DFT-PBEsol predicts that the (11-20) surface of Cr2SbTe6 (space group P-31m) (10.5 Å film) (remark: not the ground state) has a specific surface energy of 0.55 J m-2.

PET-OMat-S (machine-learned potential) predicts that Mg₅YAg₆(0 0 1) (space group P2/m, no. 10) (7.1 Å slab) has a specific surface energy of 0.75 J m-2.

DFT (LDA) predicts that In₂Ga₂BAs₅(112̄0) (space group R3m, no. 160) (6.0 Å slab) (remark: doubtful: it includes the strain energy of another functional's geometry) has a specific surface energy of 0.51 J m-2.

r2SCAN+rVV10 predicts that Ba₃Zn₂Ge₄(1 1 0) (space group C2/m, no. 12) (8.2 Å slab) has a specific surface energy of 0.83 J m-2.

DFT-r2SCAN predicts that the (110) surface of Ni3ZnAl2 (space group P4/mmm) (6.1 Å film) has a specific surface energy of 1.73 J m-2.

EAM (force field) predicts that PtPdNi₂(112̄0) (space group R3̄m, no. 166) (4.0 Å slab) has a specific surface energy of 2.05 J m-2.

optB88-vdW predicts that the (10-11) surface of CaMg6Zn6 (space group P6/mmm) (4.2 Å film) (remark: doubtful: it includes the strain energy of another functional's geometry) has a specific surface energy of 1.08 J m-2.

DFT-PBEsol gives Nb₂WMo₄(1 0 0) (space group Fmm2, no. 42) (7.9 Å slab) a specific surface energy of 3.48 J m-2.

SG4 gives the (11-20) surface of Hf2VCN2 (space group P3m1) (9.4 Å film) (remark: doubtful: it includes the strain energy of another functional's geometry) a specific surface energy of 3.06 J m-2.

MACE-MPA-0 (machine-learned potential) gives LaAg₂Al₂(1 0 0) (space group I4/mmm, no. 139) (4.5 Å slab) a specific surface energy of 0.92 J m-2.

DFT-r2SCAN gives Sc₂Ni₆Si(0001) (space group P3̄m1, no. 164) (10.6 Å slab) a specific surface energy of 1.73 J m-2.

HSEsol predicts that Al₄HfZr₂C₆(0001) (space group R3̄m, no. 166) (16.3 Å slab) (remark: doubtful: it includes the strain energy of another functional's geometry) has a specific surface energy of 1.27 J m-2.

DFT-PBEsol predicts that the (100) surface of Ga3Al2P5 (space group C2) (12.9 Å film) has a specific surface energy of 1.34 J m-2.

optB88-vdW predicts that HfCu₂(112̄0) (space group P6/mmm, no. 191) (6.3 Å slab) (remark: doubtful: it includes the strain energy of another functional's geometry) has a specific surface energy of 2.07 J m-2.

DFT-HSE06 gives a (1 1 0) slab of vacancy-ordered double perovskite rubidium hexabromopalladate(IV) (7.3 Å slab) a specific surface energy of 0.08 J m-2.

DFT-PBEsol predicts that Mg₄ZnSe₅(112̄0) (space group R3m, no. 160) (4.1 Å slab) has a specific surface energy of 0.40 J m-2.

DFT-r2SCAN gives Na₂PtS₂(0 1 0) (space group Immm, no. 71) (16.5 Å slab) a specific surface energy of 0.52 J m-2.

DFT-HSE06 gives the (10-10) surface of CoAg2Cu3 (space group P-3m1) (6.9 Å film) (remark: doubtful: it includes the strain energy of another functional's geometry) a specific surface energy of 1.09 J m-2.

DFT-PBEsol predicts that LaNiGeN(1 0 0) (space group P4/nmm, no. 129) (3.8 Å slab) has a specific surface energy of 1.21 J m-2.

DFT-HSE06 predicts that tetragonal potassium tetrahydridoborate(1 0 0) (4.6 Å slab) has a specific surface energy of 0.19 J m-2.

DFT-HSE06 gives Cs₂ThH₂S₄(1 1 0) (space group P1̄, no. 2) (6.5 Å slab) a specific surface energy of 0.29 J m-2.

DFT-HSE06 gives Pd₂CuIn(112̄0) (space group P3m1, no. 156) (7.3 Å slab) (remark: doubtful: it includes the strain energy of another functional's geometry) a specific surface energy of 0.79 J m-2.

DFT-HSE06 gives the (11-20) surface of ThSi2 (space group P6/mmm) (12.3 Å film) (remark: doubtful: it includes the strain energy of another functional's geometry) a specific surface energy of 0.94 J m-2.

MACE-MPA-0 (machine-learned potential) gives Zr₂MnRh(1 1 0) (space group P4/mmm, no. 123) (4.5 Å slab) a specific surface energy of 1.58 J m-2.